formula  symmetry  system  theory  remark  result
Si(100)-(2×1) with two Cl atoms per dimer, one at each end  -  O atom (in Cl2MoO2; bonded to Mo) of reacted MoO2Cl2 (turned into Cl3MoO2 (with Cl from the slab, on Si)), adsorption density 0.85 nm⁻²  r2SCAN on r2SCAN+rVV10 geometries  other products may be lower; less sure, as electrons probably drifted into a level that the hole pulls down  final-state Bader charge of O, including the core-hole charge -0.48 e; ΔN_Bader of the adsorbate (core-hole state minus ground state, overestimates charge transfer) 0.59
α-quartz silica  -  Na interstitial neighboring S substituting for O, charge state -1  DFT-r2SCAN  -  Bader effective charge of an individual O atom at a distance of 4.5 Å from the defect center -1.64 e; Bader effective charge of an individual Si atom at a distance of 4.6 Å from the defect center 3.25 e; Bader effective charge of an individual O atom at a distance of 4.8 Å from the defect center -1.64 e; Bader effective charge of an individual O atom at a distance of 4.9 Å from the defect center -1.62 e; Bader effective charge of an individual O atom at a distance of 6.1 Å from the defect center -1.62 e
sinoite (disilicon dinitride oxide)  -  vacant O site neighboring a vacant O site, charge -2, atom: O with 2 Si at 1.63 Å, 3.4 Å from the defect  DFT-r2SCAN  the vacancy's electrons may be shared out unevenly  O Bader charge q (ground state) -1.64 e; Δq_Bader(O) relative to the pristine bulk 0.00 e
bare, unpassivated (110) NiAl  -  O atom (bonded to C; one of 4 alike) of intact adsorbed Cr(CO)6, adsorption density 1.08 nm⁻²  r2SCAN on r2SCAN+rVV10 geometries  at best metastable, as a reacted form is lower  ground-state QTAIM charge of O -1.13 e
a-Al2O3 with OH coverage of 7.2 nm⁻²  -  surface O atom (bonded to H and 2 Al; donating an H bond to O; 2.5 Å below the adsorbate-free surface's top heavy atom) beside reacted MeSO3H (split into CH3O3S (on Al) and H (on O)), adsorption density 0.90 nm⁻²  r2SCAN on r2SCAN+rVV10 geometries  one small patch, and a learned potential made the glass; the surface is metastable, as it has a lower form; other products may be lower  ground-state QTAIM charge of O -1.57 e; final-state Bader charge of O, including the core-hole charge -0.91 e
a-HfO2 between two Ti3AlC(001) contacts  -  O atom (bonded to 3 Hf at 1.98 to 2.27 Å; 4.3 Å into the amorphous HfO2 from the electrode's outer plane) in a stack  DFT-r2SCAN  one small model of the interface; the stack's own moments are left out  ground-state QTAIM charge of O -1.33 e; electron gain Δn at the core-hole site (bands within ~1 eV of E_F) 0.00
clean m-HfO2(-111)  -  surface O atom (bonded to 2 Hf, and to Ti of the adsorbate; 0.1 Å above the adsorbate-free surface's top heavy atom) beside intact adsorbed TiCl4, adsorption density 0.76 nm⁻²  r2SCAN on r2SCAN+rVV10 geometries  -  ground-state QTAIM charge of O -1.14 e; final-state Bader charge of O, including the core-hole charge -0.73 e
InGaZnO4  P2/m  Sn on In's site next to a vacancy of Ga, Ga and Zn ordered in rows, charge -2, on the In site with 6 O at 2.17 to 2.23 Å  DFT-r2SCAN  -  Bader effective charge of an individual O atom at a distance of 1.0 Å from the defect center -1.23 e; Bader effective charge of an individual O atom at a distance of 2.3 Å from the defect center -1.25 e; q_Bader(O) averaged over 2 atoms 2.5 Å from the defect center -1.29 e; q_Bader(Zn) averaged over 2 atoms 2.9 Å from the defect center 1.32 e; q_Bader(O) averaged over 2 atoms 3.0 Å from the defect center -1.30 e; q_Bader(O) averaged over 2 atoms 3.3 Å from the defect center -1.27 e
β-Ga2O3  C2/m  F on O's site, charge +1, on the O site with 3 Ga at 1.84 to 1.94 Å, atom: O with 4 Ga at 1.90 to 2.06 Å, 2.7 Å from the defect  DFT-r2SCAN  -  O Bader charge q (ground state) -1.30 e; Δq_Bader(O) relative to the pristine bulk 0.01 e
zinc oxide  -  Pb substituting for Zn, charge state 0  DFT-r2SCAN  -  q_Bader(O) averaged over 3 atoms 2.3 Å from the defect center -1.26 e; Bader effective charge of an individual O atom at a distance of 2.4 Å from the defect center -1.27 e; Bader effective charge of an individual O atom at a distance of 3.3 Å from the defect center -1.28 e; q_Bader(Zn) averaged over 9 atoms 3.3 Å from the defect center 1.27 e; Bader effective charge of an individual Zn atom at a distance of 3.4 Å from the defect center 1.27 e; Bader effective charge of an individual O atom at a distance of 3.8 Å from the defect center -1.27 e
bare, unpassivated (100) TiN  -  O atom (bonded to C, and to Ti of the surface; O-C 1.22 Å, O-surface Ti 2.14 Å; one of 2 alike) of intact adsorbed tricarbonyl(2,3-dimethylbutadiene)ruthenium, adsorption density 0.86 nm⁻²  r2SCAN on r2SCAN+rVV10 geometries  -  ground-state QTAIM charge of O -1.24 e; final-state Bader charge of O, including the core-hole charge -0.78 e; ΔN_Bader of the adsorbate (core-hole state minus ground state, overestimates charge transfer) 0.77
bare TiO2 rutile (110) surface  -  surface O atom (bonded to 3 Ti, and to Hf of the adsorbate; 1.1 Å below the adsorbate-free surface's top heavy atom) beside the adsorbed product of the step Hf(NMe2)4 → Hf(NMe2)3* + NMe2*, adsorption density 0.87 nm⁻²  r2SCAN on r2SCAN+rVV10 geometries  the product may have lower forms  ground-state QTAIM charge of O -1.26 e; final-state Bader charge of O, including the core-hole charge -0.81 e
Mo(110), with half a layer of O in threefold hollows (2×1)  -  surface O atom (bonded to 3 Mo, and to Si of the adsorbate; 0.3 Å above the adsorbate-free surface's top heavy atom) beside reacted SiH2Cl2 (split into ClH2Si (on O) and Cl (on Mo)), coverage 0.89 per nm²  r2SCAN on r2SCAN+rVV10 geometries  other products may be lower  ground-state QTAIM charge of O -1.45 e; final-state Bader charge of O, including the core-hole charge -0.92 e
baddeleyite (zirconia)  -  Sn substituting for Zr, charge -2, atom: O with 3 Zr at 2.11 to 2.19 Å and 1 Sn at 2.60 Å, 2.6 Å from the defect  DFT-r2SCAN  -  O Bader charge q (ground state) -1.34 e; Δq_Bader(O) relative to the pristine bulk 0.02 e
bixbyite indium oxide  -  As substituting for In, charge +2, on the In site with 6 O at 2.18 Å, atom: O with 1 As at 1.88 Å and 3 In at 2.25 to 2.35 Å, 1.9 Å from the defect  DFT-r2SCAN  -  O Bader charge q (ground state) -1.23 e; Δq_Bader(O) relative to the pristine bulk 0.06 e
Ru(0001)-(1×1)-H with H in all fcc hollows  -  O atom (bonded to Ru; one of 2 alike) of intact adsorbed RuO4, adsorption density 0.99 nm⁻²  r2SCAN on r2SCAN+rVV10 geometries  at best metastable, as a reacted form is lower; a charge-transfer final state, so the main line may lie higher  final-state Bader charge of O, including the core-hole charge -0.51 e; ΔN_Bader of the adsorbate (core-hole state minus ground state, overestimates charge transfer) 0.91
amorphous Si3N4 bearing 4.3 NH2 groups and 4.3 NH groups per square nanometer  -  O atom (bonded to C, and to Si of the surface) of intact adsorbed MeCHO, adsorption density 0.86 nm⁻²  r2SCAN on r2SCAN+rVV10 geometries  one small patch, and a learned potential made the glass; the surface is metastable, as it has a lower form; at best metastable, as a reacted form is lower  ground-state QTAIM charge of O -1.34 e; final-state Bader charge of O, including the core-hole charge -0.77 e; ΔN_Bader of the adsorbate (core-hole state minus ground state, overestimates charge transfer) 0.31